First-principles data

AlCoFe in P3m1 by PBEsol+DMFT → largest lasting moment of a d shell in the paramagnet 2.350 μB, largest instantaneous moment of a d shell 2.624 μB
Nb2Ru7Co3 in Pm by PBEsol+DMFT → largest lasting moment of a d shell in the paramagnet 0.444 μB, largest instantaneous moment of a d shell 1.726 μB, mass enhancement of the quasiparticles 1.357
MoZrMg2N4 in P2/m by PBEsol+DMFT → largest lasting moment of a d shell in the paramagnet 0.464 μB, largest instantaneous moment of a d shell 1.776 μB, mass enhancement of the quasiparticles 1.327
NbHf2Se3Te3 in P3m1 by PBEsol+DMFT → largest lasting moment of a d shell in the paramagnet 0.294 μB, largest instantaneous moment of a d shell 1.766 μB, mass enhancement of the quasiparticles 1.151
PbRuLaSi in P21/m, under uniaxial strain of +2% in the [010] direction, other dimensions fixed by PBEsol+DMFT → largest lasting moment of a d shell in the paramagnet 0.066 μB, largest instantaneous moment of a d shell 1.455 μB, mass enhancement of the quasiparticles 1.058
GaAg5Mn2 in P2/m by PBEsol+DMFT → largest lasting moment of a d shell in the paramagnet 3.724 μB, largest instantaneous moment of a d shell 3.811 μB
VAu3S3Te in R3m by PBEsol+DMFT → largest lasting moment of a d shell in the paramagnet 0.071 μB, largest instantaneous moment of a d shell 1.790 μB
Pt8Co2Mn in C2/m by PBEsol+DMFT → largest lasting moment of a d shell in the paramagnet 3.810 μB, largest instantaneous moment of a d shell 3.936 μB
Co7W in Fm-3m, biaxial ε∥ = -1%, (001) plane by PBEsol+DMFT → largest lasting moment of a d shell in the paramagnet 0.823 μB, largest instantaneous moment of a d shell 1.649 μB, mass enhancement of the quasiparticles 1.810
CrTi6Sb2 in Amm2, P = 12 GPa by PBEsol+DMFT → largest lasting moment of a d shell in the paramagnet 0.195 μB, largest instantaneous moment of a d shell 1.926 μB, mass enhancement of the quasiparticles 1.206
NiSrBaSbO6 in F-43m, biaxial ε∥ = -1%, (001) plane by PBEsol+DMFT → largest lasting moment of a d shell in the paramagnet 0.668 μB, largest instantaneous moment of a d shell 1.379 μB, mass enhancement of the quasiparticles 2.475
half-Heusler BiNiEr by PBEsol+DMFT → largest lasting moment of a d shell in the paramagnet 0.001 μB, largest instantaneous moment of a d shell 0.941 μB
Fe2S3N in Pm by PBEsol+DMFT → largest lasting moment of a d shell in the paramagnet 0.954 μB, largest instantaneous moment of a d shell 1.725 μB, mass enhancement of the quasiparticles 3.219
FeCoAs in P4/nmm by PBEsol+DMFT → largest lasting moment of a d shell in the paramagnet 1.824 μB, largest instantaneous moment of a d shell 2.331 μB, mass enhancement of the quasiparticles 3.909
NiCoFe14 in I4/mmm, biaxial ε∥ = -1%, (001) plane by PBEsol+DMFT → largest lasting moment of a d shell in the paramagnet 1.815 μB, largest instantaneous moment of a d shell 2.357 μB
Pt6CoFe5 in Immm by PBEsol+DMFT → largest lasting moment of a d shell in the paramagnet 2.723 μB, largest instantaneous moment of a d shell 2.912 μB
Ni5Fe3 in R-3m by PBEsol+DMFT → largest lasting moment of a d shell in the paramagnet 2.074 μB, largest instantaneous moment of a d shell 2.509 μB
VCoSc2O6 in R3 by PBEsol+DMFT → largest lasting moment of a d shell in the paramagnet 2.835 μB, largest instantaneous moment of a d shell 2.871 μB
Ag3Co6Ru in P3m1, uniaxial strain ∥ [1-100]: +1.2% by PBEsol+DMFT → largest lasting moment of a d shell in the paramagnet 1.034 μB, largest instantaneous moment of a d shell 1.698 μB, mass enhancement of the quasiparticles 2.449
Ni2FeAlC in P4/mmm by PBEsol+DMFT → largest lasting moment of a d shell in the paramagnet 0.916 μB, largest instantaneous moment of a d shell 1.897 μB, mass enhancement of the quasiparticles 2.285
SnRuLa3 in Pm-3m, P = 2 GPa by PBEsol+DMFT → largest lasting moment of a d shell in the paramagnet 0.040 μB, largest instantaneous moment of a d shell 1.428 μB, mass enhancement of the quasiparticles 1.012
Pd3Au3In2 in Pmmm, -1% uniaxial strain along [001] by PBEsol+DMFT → largest lasting moment of a d shell in the paramagnet 0.016 μB, largest instantaneous moment of a d shell 0.667 μB, mass enhancement of the quasiparticles 1.017
corundum-type vanadium trioxide in R-3c, [0001], [11-20] shear strain component = +2.25% by PBEsol+DMFT → largest lasting moment of a d shell in the paramagnet 1.673 μB, largest instantaneous moment of a d shell 2.090 μB, mass enhancement of the quasiparticles 4.872
niobium tetratelluride in P4/mcc, biaxial ε∥ = -1.5%, (100) plane by PBEsol+DMFT → largest lasting moment of a d shell in the paramagnet 0.117 μB, largest instantaneous moment of a d shell 1.738 μB, mass enhancement of the quasiparticles 1.053
InCrTe4 in P2/m, uniaxial strain ∥ [010]: -1.5% by PBEsol+DMFT → largest lasting moment of a d shell in the paramagnet 3.016 μB, largest instantaneous moment of a d shell 3.299 μB
TaCoIr in Pmm2 by PBEsol+DMFT → largest lasting moment of a d shell in the paramagnet 0.255 μB, largest instantaneous moment of a d shell 1.481 μB, mass enhancement of the quasiparticles 1.286
Ba2RuPbS6 in P4/mmm, at 4 GPa by PBEsol+DMFT → largest lasting moment of a d shell in the paramagnet 1.666 μB, largest instantaneous moment of a d shell 2.131 μB
Ga4AuPdZr2 in Amm2 by PBEsol+DMFT → largest lasting moment of a d shell in the paramagnet 0.028 μB, largest instantaneous moment of a d shell 0.776 μB, mass enhancement of the quasiparticles 1.004
Sn3MnSr in Pm-3m by PBEsol+DMFT (remark: not the ground state) → largest lasting moment of a d shell in the paramagnet 3.347 μB, largest instantaneous moment of a d shell 3.581 μB
AuAg3Co3Rh in P-4m2, fixed RhCo3Ag3Cu cell by PBEsol+DMFT → largest lasting moment of a d shell in the paramagnet 1.730 μB, largest instantaneous moment of a d shell 1.902 μB
PtSnTiSe6 in P312 by PBEsol+DMFT → largest lasting moment of a d shell in the paramagnet 0.000 μB, largest instantaneous moment of a d shell 1.420 μB
AlCo7 in Fm-3m, biaxial ε∥ = -0.8%, (001) plane by PBEsol+DMFT → largest lasting moment of a d shell in the paramagnet 0.730 μB, largest instantaneous moment of a d shell 1.645 μB, mass enhancement of the quasiparticles 2.069